Simulation summary

| formula | space group | case | theory | result |
|---|---|---|---|---|
| NTi | P6₃/mmc | starting from the NiAs-type structure | HSEsol | near-Fermi-level density of states (DOS, window half-width ≈ 0.2 eV) 0.252 states/eV per atom; average vF 5.109 10⁵ m/s |
| BrCl₄Hf₂I₃ | P1 | - | HSE06+D3 | mean atomic volume 35.8 Å³/atom |